| Crystal | System | Theory | Remark | Result |
|---|---|---|---|---|
| pair of neutral B and Ba atoms in vacuum | lowest state found, E(AB) − E(A) − E(B) | scalar-relativistic CCSD(T) | not checked against measurements | V(r = 1 Å) 64.80 eV; V(r = 1.1 Å) 43.00 eV; V(r = 1.2 Å) 28.33 eV; V(r = 1.3 Å) 18.63 eV; V(r = 1.4 Å) 12.33 eV; V(r = 1.5 Å) 8.194 eV |
| an isolated pair of neutral Y and W atoms | lowest electronic state found, relative to the separate atoms | scalar-relativistic Hartree-Fock | not checked against measurements | V(r = 0.35 Å) 9745.9 eV; V(r = 0.4 Å) 6695.8 eV; V(r = 0.45 Å) 4713.0 eV; V(r = 0.5 Å) 3338.7 eV; V(r = 0.6 Å) 1751.6 eV; V(r = 0.7 Å) 999.3 eV |
| pair of neutral Ne and Ca atoms in vacuum | lowest state found, E(AB) − E(A) − E(B) | scalar-relativistic MP2 | not checked against measurements | V(r = 0.4 Å) 945.6 eV; V(r = 0.45 Å) 706.9 eV; V(r = 0.5 Å) 521.5 eV; V(r = 0.6 Å) 289.4 eV; V(r = 0.7 Å) 170.8 eV; V(r = 0.8 Å) 107.6 eV |
| pair of neutral Ag and Ir atoms in vacuum | lowest state found, E(AB) − E(A) − E(B) | scalar-relativistic r²SCAN | not checked against measurements; lacks spin-orbit coupling, which matters here | V(r = 1.8 Å) 5.982 eV; V(r = 2 Å) 0.781 eV; V(r = 2.2 Å) -1.301 eV; V(r = 2.4 Å) -1.964 eV |